With Boltzmann equation in r²SCAN+U, we obtain for Cu₃MgV₄O₁₄ [P1] (remark: without scattering by spins) a lattice thermal conductivity anisotropy κ_max/κ_min at room temperature (r2SCAN+U, BTE) of 1.89, a smallest principal value of the lattice thermal conductivity tensor at room temperature from the Boltzmann transport equation with r²SCAN+U of 0.98 W/(m·K), an average lattice thermal conductivity at room temperature from the Boltzmann transport equation with r2SCAN+U of 1.52 W/(m·K) and a κ_l,avg at room temperature and grain size d = 20 nm from r²SCAN+U of 1.25 W/(m·K).
Calculations on In₅P₃S₃ [Pmm2] with DFT (r2SCAN) yield a position of the strongest Raman peak above 50 cm⁻¹ of 96 1/cm, a Raman efficiency of the most intense line above 50 cm⁻¹ of 1979.5 10⁻⁹ per cm and steradian, a combined scattering efficiency of all Raman peaks above 50 cm⁻¹ (longitudinal optical phonons omitted) of 4646.9 10⁻⁹ per cm and steradian, a fraction of the total integrated Raman intensity in the strongest peak of 43 % and a highest Γ-point phonon frequency without LO–TO splitting of 370 1/cm.
With DFT (r2SCAN), we obtain for Gd(CN₂)Cl(001) surface [P2₁/m] a valence band maximum below the vacuum level of 7.79 eV.
With hybrid DFT (HSE06), we obtain for ordered Mg₀.₂Cd₀.₈Te₀.₂S₀.₈ [I4̄] a calculated band gap of 2.29 eV.